Simulation summary

* niobium-doped R3m InGaZnO4 with a dopant concentration of 1.4×10²¹ cm⁻³ (11.1% of the gallium sites), Ga/Zn layer-ordered crystal, periodic neutral dopants on Cs sites, pristine r2SCAN cell, no SOC: LAK on r2SCAN geometries (remark: not checked against measurements; another form is close in energy, and other methods may prefer it) mean energy of the lowest majority-spin Nb d level in the conduction band (above the valence band edge) 2.66 eV, bottom of the lowest majority-spin Nb d level in the conduction band (above the valence band edge) 2.65 eV, top of the lowest majority-spin Nb d level in the conduction band (above the valence band edge) 2.68 eV, filling of the lowest majority-spin Nb d level in the conduction band 100 %, share on Nb of the lowest majority-spin Nb d level in the conduction band 76 %